Computed values

rev-vdW-DF2 gives a neutral O vacancy defect (next to 2 Ti) in IrTi2CaO8 (Cmmm) (24-atom host supercell, chemical potentials taken from the elemental phases) (remark: doubtful: it includes the strain energy of another functional's geometry) an E_f of 1.09 eV.